Computed values

At the DFT (r2SCAN) level, PmF₃ [I4/mmm] shows an electron eff. mass (ab plane) of 0.60 m₀ and an electron effective mass along the c axis of 0.49 m₀.
According to DFT (r2SCAN), Tl₃Tb₅ [P6₃/mcm] has a ρλ along the worst axis of 41.3 ×10⁻¹⁶ Ω m².